At the PBE0-D3(BJ)//ωB97X-D3(BJ) level, the gas-phase dissociative ionization e⁻ + Hthd → (CH3)3CCCHC(O)C(CH3)3⁺ + OH + 2 e⁻ (parent molecule: 2,2,6,6-tetramethyl-3,5-heptanedione (enol)) shows a thermochemical reaction threshold ΔE(0 K) of 12.01 eV. According to HSE06 on r²SCAN geometries, Si_Al at a c-type screw threading dislocation in AlN in P63mc, No. 186 (b = [0001], u = [0001], lowest-energy core of those found, linear defect density 1/(10.0 Å)) (remark: the same calculation in r2SCAN missed its lab check in Si) has a binding energy to the dislocation (positive = attractive) at a Fermi level 1.8 eV above the VBM of 0.72 eV and a binding energy to the dislocation (positive = attractive) at a Fermi level 3.94 eV above the VBM of 2.09 eV. At the ωB97M-V/SMD//B3LYP-D4 level, the second transition state in the aqueous cleavage of the Ge-O bond of Ge(OH)3-OGeH3 (a cluster model of GeO2) by acid hydrolysis with H3O⁺ (3 further explicit waters, etchant at 1 mol/L, associative path; at this point: Ge-O breaks and 2 H transfers) shows a Ge-O Wiberg bond order (bond to the leaving group) of 0.35, an IAO-derived charge of the germanium center of 1.75 e and an IAO-derived partial atomic charge on the O being displaced of -0.77 e. At the r²SCAN+rVV10 level, HBr adsorbed on α-cristobalite SiO2(101) with 4.9 Si-CH3 per nm² (coverage 0.61 per nm², intact) shows a substrate deformation energy E_def,sub of 0.03 eV, an adsorbate contribution to the deformation energy of 0.01 eV, an adsorbate-slab interaction energy, excluding deformation energies of -0.34 eV, a nonlocal dispersion component of E_ads of -0.13 eV, a ΔZPE of adsorption of 0.05 eV and a harmonic wavenumber of the highest-frequency adsorbate mode of 2355 1/cm. According to rev-vdW-DF2, atomic Br adsorbed on Si-terminated tetragonal MoSi2(112) precovered with 7.3 Si per nm² (1.24 nm² cell) (remark: the surface itself rearranges; the layer rearranges into a lower form than its reference; the search may have missed a lower arrangement of the layer) has a net charge of the adsorbed species by Bader analysis of -0.64 e, a change in work function due to adsorption of 0.10 eV and a highest adsorbate normal-mode frequency (harmonic approximation) of 182 1/cm. At the optB88-vdW//rev-vdW-DF2 level, NbBr5 adsorbate on NbSi2(10-12), Si-terminated (remark: the same calculation in rev-vdW-DF2 missed its lab check; some starts fell apart, so it may be short-lived) shows an adsorption energy ΔE_ads (exothermic negative) of -2.74 eV and an E_form (ref. Nb(s), HBr(g), H2(g)) of -6.74 eV. According to GGA-PBEsol, Ga_{i} migration in sinoite (Si2N2O) (path: the lowest for long-range travel along one line, charge +1) (remark: not checked against measurements) has a ΔP_min, lowest principal value of the transition-state elastic dipole tensor less the orientational average of the ground-state one (P > 0 for expansion) of -3.3 eV, a second-largest eigenvalue of the migration dipole tensor P_sad − ⟨Pgs⟩, ground state averaged over its orientations, positive sign for dilation of -0.6 eV and a highest principal value of the activation elastic dipole tensor (saddle point minus orientation-averaged ground state, positive for expansion) of 6.2 eV. According to r²SCAN+rVV10, polar orthorhombic (Pca21) ZrO2 with Sr on 3.12% of the cation sites and compensating vacancies on 1.56% of the O sites (no applied stress, Zr31SrO63 quasirandom supercell (one configuration), homogeneous reversal via polar-spacer layer interchange) has a volume per cation site at the transition state of 34.26 Å^3 and a calculated E_gap (at the transition state) of 4.2 eV. At the r²SCAN-D4/SMD//B3LYP-D4 level, the aqueous reaction HF + Ti(OH)2(OOH)(NHTi(OH)3) → TiF(OH)2(OOH) + Ti(OH)3(NH2) (undissociated molecules at 1 mol/L in pure water, no explicit solvent) (remark: checked against only a few measurements; the continuum hydrates HF too weakly) shows a Gibbs free energy change for the reaction at 25 °C of -92.2 kJ/mol. At the r²SCAN on r²SCAN+rVV10 geometries level, the reaction Si-O + NH3 → Si-NH2 + H-O of one molecule with one Si-O bond in organosilicate glass (SiCOH) with CH2 as a quarter of its bridges (modelled as Si32C16O48H32) (at one 1.62 Å bond picked as typical, with the attacked Si bonded to 4 O, and the leaving O to 2 Si at an angle of 136° to the bond) (remark: not checked against measurements; the glass is a bond-switching model) shows an energy of the pre-reaction complex relative to the gas-phase molecule and the bare glass of 0.06 eV. According to r²SCAN-D4//ωB97X-D3(BJ), the gas-phase dissociative electron attachment e⁻ + 4-FC6H4NH2 → C6H5FN (SMILES [NH]c1ccc(F)cc1) + H⁻ (parent molecule: 4-fluoroaniline) (remark: not checked against measurements) has a thermochemical reaction threshold ΔE(0 K) of 2.96 eV. At the r²SCAN+rVV10 level, the reaction SiH4(g) → SiH3* + H* (dissociative adsorption; SiH3 goes to the C atom and H to the Si atom) at an atom of a step's edge and a top atom bonded to it (bare C and bare Si) on otherwise H-covered 4H-SiC(0001) with bilayer steps (2.62 nm² cell) (remark: this method missed its lab check on barriers) shows a forward reaction barrier from the adsorbed state of 0.17 eV, a ΔE‡ measured from the infinitely separated reactants of -0.29 eV and a reverse reaction barrier of 2.36 eV. According to B3LYP-D4/C-PCM, the first transition state in the aqueous cleavage of the Ge-H bond of Ge(SiH3)F2-H (a cluster model of SiGe) by HF (3 further explicit waters, etchant at 1 mol/L, associative path; at this point: Ge-F forms and H transfer) has a germanium–hydrogen separation along the bond to the leaving group of 1.527 Å, a magnitude of the imaginary frequency ν‡ of 123 1/cm, an interatomic distance r(Ge-F) for the developing bond of 2.354 Å and an angle between the forming bond and the leaving-group bond of 81 °. According to r2SCAN meta-GGA, an O atom (bonded to 2 Hf at 1.99 to 2.12 Å and 1 Ru at 2.30 Å; 1.9 Å into the amorphous HfO2 from the electrode's outer plane) in a stack of amorphous HfO2 film between (0001)-oriented ruthenium electrodes (remark: one small model of the interface; the stack has a lower, rebuilt form) has a Bader charge on O in the ground state of -1.25 e and a number of electrons gained by the core-ionized atom in bands within ~1 eV of EF of -0.01. At the optB88-vdW//r²SCAN+rVV10 level, tris(dimethylamino)(methyl)silane adsorbed on clean TiN(100) surface (simulation cell cross-section 1.16 nm²) (remark: not checked against measurements) shows a molecular adsorption energy (negative if bound) of -1.25 eV. According to r²SCAN+rVV10, one Hf atom on free-standing monolayer 1H-WS2 with two neighbouring empty S columns (at the transition state for passing through) has an atom–sheet distance, measured from the sheet's mid-plane of 0.78 Å, a Hf Bader charge of 1.61 e, a Hirshfeld magnetic moment of Hf of 0.05 Bohr magnetons, a net spin moment of 0 Bohr magnetons, a shortest Hf-S distance of 2.50 Å and a shortest Hf-W distance of 2.63 Å. At the r²SCAN+rVV10 level, SiH2Cl2 adsorbate on the clean (110) face of rutile-structured TiO2 (molecular adsorption, coverage 0.87 nm⁻²) (remark: at best metastable, as a reacted form is lower in r2SCAN+rVV10) shows a net charge of the adsorbed species by Bader partitioning of 0.06 e and a VL shift upon adsorption of -0.74 eV. According to rev-vdW-DF2, the reaction N2* → 2 N* on Si-terminated ZrSi2(021) (axes c < a < b) (remark: this method missed its lab check) has a forward activation barrier from the adsorbed reactant of 0.97 eV and a saddle-point energy with respect to the gaseous reactant of 0.60 eV. According to LAK + Boltzmann transport with a constant mean free path, AlTi4N3 in P63/mmc (r2SCAN structure) (remark: the same calculation in r2SCAN missed its lab check) has a single-band carrier concentration at 295 K from the absolute value of the mean RH of 1.73 ×10²² cm⁻³ and a Hall mobility at 295 K divided by the mean free path in nm of 0.717 cm2/V·s. According to rev-vdW-DF2//r²SCAN+rVV10, AlEt3 adsorbed on Ge(100)-(2×1), with one Cl on each dimer atom (coverage 0.78 per nm², intact) (remark: not checked against measurements; counts from the monomer, though the vapour can be largely dimers; at best metastable, as a reacted form is lower in r2SCAN+rVV10) has an adsorbate binding energy Eb (more negative = stronger binding) of -0.51 eV. According to LAK on r²SCAN geometries, an In atom (bonded to 6 O; 3.05 Å from the defect) at interstitial H (charge +1; as a hydroxyl; nearest metals Zn at 2.4 Å, In at 2.7 Å, In at 2.9 Å, In at 2.9 Å and In at 2.9 Å) in amorphous In-Ga-Zn oxide (In:Ga:Zn = 5:1:3) (remark: such values missed their lab check, which had only other elements; a learned potential made the glass; includes a lasting rearrangement of the glass) has a ¹¹⁵In quadrupole coupling C_Q (eQV_zz/h) of -209 MHz. According to transition-state theory on CCSD(T)//PBE0-D3(BJ), the gas-phase reaction Zn(dmap)2 + H2O → Zn(OH)(dmap) + Hdmap (dmap: 1-dimethylamino-2-propoxo) (remark: not checked against measurements; the saddle lies below the separated products; the reactants first form a complex; the barrier from the reactants' complex may be much higher) has a log10 of the pseudo-first-order rate coefficient (s⁻¹) at 200 °C under 100 Pa of the co-reactant of 3.1, a log10 of the pseudo-first-order rate coefficient (s⁻¹) at 300 °C under 100 Pa of the co-reactant of 4.3 and a log10 of the pseudo-first-order rate coefficient (s⁻¹) at 400 °C under 100 Pa of the co-reactant of 4.3. At the r2SCAN meta-GGA level, an interstitial carbon impurity at the [010]-axis (101) symmetric tilt boundary in θ-CuAl2 (solute coverage of 4.34 nm⁻²) (remark: a lower structure of the clean boundary exists) shows a minimum C-Al distance of 1.93 Å and a solute-induced expansion normal to the boundary (relative to the clean boundary) of 0.18 Å. According to r²SCAN+rVV10, SiMe3(NMe2) adsorbed on Si(100)-(2×1), with one H on each dimer atom (coverage 0.85 per nm², intact) has a net charge of the adsorbed species by Bader partitioning of 0.02 e and a VL shift upon adsorption of -0.19 eV.